DFT results

GGA-PBE predicts that Se substituting for Br (8-fold site) in LuScO2Br2 in P4mm (1 in 8) (remark: doubtful: it includes the strain energy of another functional's geometry) has a substitutional energy of 2.46 eV. PBE+D3(BJ) predicts that β-gallium selenide in #194 has a lattice parameter a of 3.778 Å, a c-axis length of 15.96 Å, a volumetric mass density of 5.008 g cm⁻³, an average distance from each atom to its closest neighbor of 2.467 Å and a mean layer spacing of 7.979 Å. In experiments on it, a = 3.755, c = 15.94 Å (hexagonal) and the density is 5.03 g/cm³ (hexagonal). HSE06+D3(BJ) predicts that a neutral N vacancy (next to 4 Al) in ScAl2N3 in P63mc (48-atom cell) has a calculated maximum bandgap in the neighbourhood of the Fermi energy of 2.364 eV, a calculated energy gap between occupied and unoccupied states of 0.202 eV, a total spin moment per cell of 1 μ_B and a maximum site-projected spin moment of 0.024 μ_B. GGA-PBE gives Mg_Fe in Fe2TeSO8F2 in #5 (1 in 4) (remark: doubtful: it includes the strain energy of another functional's geometry) a substitutional energy of -2.01 eV. HSE06@PBE gives neutral V_O (site 1 of 2) in LuSi2TaO8 in #82 (24-atom cell) a calculated maximum bandgap in the neighbourhood of the Fermi energy of 2.926 eV and a calculated energy gap between occupied and unoccupied states of 2.926 eV. GGA-PBEsol gives a (100) slab of strontium palladium germanide SrPd2Ge2 in #139 (4.4 Å film) a vacuum work function of 3.74 eV. GGA-PBEsol gives a (010) slab of indium gallium nitride InGaN2 in #26 (11.7 Å film) an electron affinity (EA) of 4.63 eV. PBE+D3(BJ) predicts that a 2D sheet of Bi2Sb4Se3Te6 in #12 (2 layers) has a me* of 0.09 m_e. LDA gives YTi2Ga4 intermetallic in #139 a calculated energy band gap of 0.00 eV. r²SCAN gives InAg2AuO2 in P21/m a formation enthalpy of -0.22 eV/atom. optB88-vdW gives a neutral Pd vacancy in PdSe in P-3m1 (36-atom cell, Se-rich) (remark: doubtful: it includes the strain energy of another functional's geometry) an energy of formation of -0.40 eV. GGA-PBEsol gives a (10-10) slab of titanium monoselenide (TiSe) in #194 (11.6 Å film) an average DOS within approximately ±0.2 eV of the Fermi level of 0.899 states/eV per atom.